{"compound": "rock-salt MgO", "system": "platinum replacing magnesium, charge -1, spin 1/2, about D4h symmetry, nucleus: Mg with 6 O at 1.99 to 2.12 Å, 4.23 Å from the atom with the most spin, mean of 4 alike", "method": "DFT-HSE06", "remark": "the isotropic part lacks core polarization", "smallest-magnitude principal value of the ²⁵Mg hyperfine tensor [MHz]": -3.92, "²⁵Mg principal hyperfine coupling constant of intermediate magnitude [MHz]": -3.92, "magnesium-25 hyperfine interaction along the principal axis of strongest coupling [MHz]": -5.00}
{"compound": "θ-Al2O3", "space_group": "C2/m", "system": "magnesium replacing aluminum, charge 0, spin 1/2, on the Al site with 6 O at a mean 1.93 Å, about C1 symmetry, nucleus: Mg with 6 O at 1.96 to 2.12 Å, part of the defect, 2.12 Å from the atom with the most spin", "method": "DFT-HSE06", "remark": "HSE06, which gave the structure, may spread the hole too far; the isotropic part lacks core polarization", "smallest-magnitude principal value of the ²⁵Mg hyperfine tensor [MHz]": 1.32, "²⁵Mg principal hyperfine coupling constant of intermediate magnitude [MHz]": 2.08, "magnesium-25 hyperfine interaction along the principal axis of strongest coupling [MHz]": 2.09}